Simulation summary

- clean (1̄11) face of HfO₂ in the monoclinic phase, surface Hf atom (bonded to 6 O, and to Br of the adsorbate; 1.3 Å below the adsorbate-free surface's top heavy atom) beside reacted HBr (split into Br (on Hf) and H (on O)), coverage 0.76 × 10¹⁴ cm⁻²: r2SCAN on r2SCAN+rVV10 geometries (remark: other products may be lower) Bader atomic charge q(Hf) in the electronic ground state 2.61 e, Bader charge on Hf in the core-hole state, including the charge of the hole 2.70 e